Calculated properties

formula  space group  case  theory  remark  result
SnSi2Ge3  P3m1  (11-20) surface, 4.1 Å film, hydrogen-capped  DFT-PBEsol  doubtful: it includes the strain energy of another functional's geometry  surface energy referenced to the bulk and molecular H2 0.212 J/m2
Ti2TaMoSi4  Pmm2  -  DFT-PBEsol  -  V/N 14.7 A^3/atom
ordered PtGe0.5Si0.5  P21/m, no. 11  (010)-oriented surface, slab thickness = 7.4 Å  DFT (LDA)  doubtful: it includes the strain energy of another functional's geometry  specific surface energy 1.56 J/m2
SnGe2SeTe2  P3m1, no. 156  (11-20)-oriented surface, slab thickness = 4.2 Å  DFT (LDA)  -  specific surface energy 0.35 J/m2
ordered NiGe0.5Si0.5  P21, no. 4  (100)-oriented surface, slab thickness = 9.2 Å  DFT (LDA)  -  density of states N(E) averaged over approximately E_F ± 0.2 eV 0.392 states/eV per atom
Na2BiSbO6  R3, no. 146  Cd_Na defect (site 2 of 2), 1 in every 8 substituted  MACE-MPA-0 (machine-learned potential)  -  energy of substitution 0.83 eV
ScInAlBP4  Cm, no. 8  -  DFT (r2SCAN)  doubtful: the cell and its end members may not have kept one structure  energy of mixing ΔE_mix (reference states: In2AlBP4 and Sc2AlBP4, both in space group Cm) 6.575 meV atom⁻¹
Sb4S4BrI3  Pm, no. 6  As_S defect (site 3 of 4), 1 in every 8 substituted  PBEsol+D3  doubtful: the moment doesn't fit the electron count, so bands are partly filled on this k-mesh  total spin moment m_s of the cell 0.868 μ_B; largest local spin magnetic moment μ_spin 0.215 μ_B